{"formula": "Ge", "sg": "Fd-3m", "case": "ordered substitutional alloy with Be occupying 1/16 of the Ge sites, cell formula Ge15Be, SG F-43m, charge 0, shear plane (111), shear direction [11-2], other σ_ij = 0", "xc": "r²SCAN", "normal strain ε_n across the shear plane at γ = 21% [%]": -0.3, "normal strain ε_n across the shear plane at γ = 24.5% [%]": -0.2, "normal strain ε_n across the shear plane at γ = 28% [%]": -0.1, "normal strain ε_n across the shear plane at γ = 31.5% [%]": -0.3, "normal strain ε_n across the shear plane at γ = 35% [%]": -0.4, "normal strain ε_n across the shear plane at γ = 38.5% [%]": -0.5}